Simulation summary

With r2SCAN+rVV10, we obtain for Zr3P2Te2 (space group R-3m) a formation energy per atom of -1.35 eV atom⁻¹.